First-principles data

Formula, Symmetry, System, Method, Electron affinity (EA) [eV]
GaBP₂, No. 156, "(112̄0) facet, 7.0-Å-thick slab", LDA, 4.46
zirconium tetrafluoride, -, "V_F⁰ in a sheet, supercell size: 40 atoms", HSE06, 3.44